Compound & Symmetry & Method & Interlayer slip barrier per unit area [meV Å⁻²] & Energy barrier for interlayer sliding at the more resistant gap if two exist [meV Å⁻²] \\
\hline
TlOCl & R-3m & rev-vdW-DF2 & 1.03 & 1.03 \\